First-principles data

Calculations on NiAl(110) on BP(110) (zinc blende structure) with r²SCAN+rVV10 with HSE06 band edges yield an electron barrier of 1.19 eV.